SCAN predicts that 2H-TaS₂ has an electronic density of states near the Fermi level (within about 0.2 eV) of 0.723 states/eV per atom.

RPBE predicts that the (100) surface of γ-TiCu (space group P4/nmm) (4.7 Å film) has an electronic density of states near the Fermi level (within about 0.2 eV) of 1.228 states/eV per atom.